Computed values

| compound | symmetry | system | functional | remark | ΔE_sub [eV] |
|---|---|---|---|---|---|
| HfWSi | Pnma | Al substituting for Si, 1 in 8 | GAM | doubtful: it includes the strain energy of another functional's geometry | 1.86 |
| MoIr3 | P63/mmc | Cr substituting for Ir, 1 in 18 | DFT (r2SCAN) | - | 0.29 |
| NaAg2BiBr6 | R3 | Pt replacing Na, 1 out of 4 | WC | doubtful: it includes the strain energy of another functional's geometry | 4.83 |
| fluorite-type PtAl2 | Fm-3m | Cr substituting for Pt, 1 in 8 | DFT (LDA) | doubtful: it includes the strain energy of another functional's geometry | 4.83 |
| Nb3Al2C | P4132 | O replacing C, 1 out of 4 | MACE-MPA-0 (machine-learned potential) | - | -1.63 |
| Ta3Ru | P4/mmm | Au replacing Ru, 1 out of 8 | hybrid DFT (HSE06) | doubtful: it includes the strain energy of another functional's geometry | 2.32 |
| MgZr4Se8 | C2/m | S substituting for Se (site 1 of 3), 1 in 16 | MS0 | doubtful: it includes the strain energy of another functional's geometry | -0.38 |
| ordered W0.5Mo0.5SeTe | Pmm2 | I replacing Te (next to 3 W), 1 out of 8 | DFT (LDA) | doubtful: it includes the strain energy of another functional's geometry | 0.38 |
| GeBiTe3 | P-1 | Si replacing Ge, 1 out of 6 | PET-OMat-S (machine-learned potential) | - | 0.48 |
| KZnAs | P-6m2 | S substituting for As, 1 in 12 | PET-OMat-S (machine-learned potential) | - | -0.60 |
| W2Rh9Ga | P4/mmm | In replacing Ga, 1 out of 4 | hybrid DFT (HSE06) | doubtful: it includes the strain energy of another functional's geometry | 0.62 |
| B4N3P | Amm2 | C replacing P, 1 out of 8 | MS-B86bl | doubtful: it includes the strain energy of another functional's geometry | -2.75 |